Computed values

r²SCAN, for the best-conducting or the mean polarisation run on HfPd2Cd [#225] (remark: above a zero of ε1 at 2.04 eV that is too damped to count) finished: lowest plasmon excitation energy (polarization-averaged or polarized along the best-conducting direction) = 11.20 eV
r²SCAN, for the best-conducting or the mean polarisation run on Ti4SiN2 [#63] (remark: above a zero of ε1 at 2.26 eV that is too damped to count) finished: lowest plasmon excitation energy (polarization-averaged or polarized along the best-conducting direction) = 15.94 eV
r²SCAN, for the best-conducting or the mean polarisation run on Ti5VC3 [#12] (remark: above a zero of ε1 at 1.00 eV that is too damped to count) finished: lowest plasmon excitation energy (polarization-averaged or polarized along the best-conducting direction) = 9.52 eV
r²SCAN+rVV10, for the best-conducting or the mean polarisation run on TiTaMo [I4mm] (remark: above a zero of ε1 at 1.44 eV that is too damped to count) finished: lowest plasmon excitation energy (polarization-averaged or polarized along the best-conducting direction) = 14.43 eV
r²SCAN, for the best-conducting or the mean polarisation run on Hf2Zr2N3 [#12] (remark: above a zero of ε1 at 1.57 eV that is too damped to count) finished: lowest plasmon excitation energy (polarization-averaged or polarized along the best-conducting direction) = 14.58 eV
r²SCAN+rVV10, for the best-conducting or the mean polarisation run on Sr6Bi3O [#36] (remark: above a zero of ε1 at 0.82 eV that is too damped to count) finished: lowest plasmon excitation energy (polarization-averaged or polarized along the best-conducting direction) = 9.59 eV
r²SCAN, for the best-conducting or the mean polarisation run on La2O [#123] (remark: above a zero of ε1 at 5.51 eV that is too damped to count) finished: lowest plasmon excitation energy (polarization-averaged or polarized along the best-conducting direction) = 12.32 eV
PBEsol, for the best-conducting or the mean polarisation run on antiperovskite Ti3TlN, wavelength: 633, thickness: 10 (remark: above a zero of ε1 at 3.23 eV that is too damped to count) finished: lowest plasmon excitation energy (polarization-averaged or polarized along the best-conducting direction) = 12.00 eV
r²SCAN, for the best-conducting or the mean polarisation run on Cu4MnTe4 [#121] finished: lowest plasmon excitation energy (polarization-averaged or polarized along the best-conducting direction) = 1.53 eV
r²SCAN+rVV10, for the best-conducting or the mean polarisation run on Mo12NiSi3 [#47] (remark: above a zero of ε1 at 1.35 eV that is too damped to count) finished: lowest plasmon excitation energy (polarization-averaged or polarized along the best-conducting direction) = 23.26 eV
r²SCAN, for the best-conducting or the mean polarisation run on YZr2N3 [#164] finished: lowest plasmon excitation energy (polarization-averaged or polarized along the best-conducting direction) = 2.62 eV
r²SCAN, for the best-conducting or the mean polarisation run on Sc2ZrN3 [#12] finished: lowest plasmon excitation energy (polarization-averaged or polarized along the best-conducting direction) = 2.02 eV